{"compound": "Y₄BiTe₃", "space_group": "I4/mmm", "system": "neutral Bi_Te (site 1 of 2), 40-site supercell", "method": "DFT-r2SCAN", "mean outward shift of the defect site's first shell of neighbours [Å]": -0.001, "largest shift of a host atom [Å]": 0.007}
{"compound": "CuAgTlAlS₄", "space_group": "I4̄", "method": "DFT-r2SCAN", "elastic Debye temperature [K]": 250.7}